Computed values

A vacancy–H defect pair (v<sub>In</sub>–H<sub>i</sub>) in bixbyite indium oxide [Ia-3, #206] (charge -2, C1 symmetry, local vibrational mode: the highest of 3, mainly a stretch of O-H) was studied in r²SCAN (remark: rough, as the stretch pulls hard on its neighbours), where its ω<sub>harm</sub> equals 3311 cm⁻¹, its harmonic frequency with the defect's H replaced by D equals 2413 cm⁻¹ and its harmonic vibrational frequency with ¹⁸O substituted for ¹⁶O at an O site 0.99 Å from the defect H atom equals 3300 cm⁻¹.

Within HSE06 on r2SCAN+rVV10 geometries, AlN (wurtzite), Sc content 41.7% of cation sites ((0001) film, in-plane biaxial strain +2%, a single quasi-random Al<sub>28</sub>Sc<sub>20</sub>N<sub>48</sub> configuration, best (lowest) unconstrained path found for reversing P in 48 f.u.) (remark: not checked against measurements) is found to have a ferroelectric switching barrier of 32.5 meV per formula unit.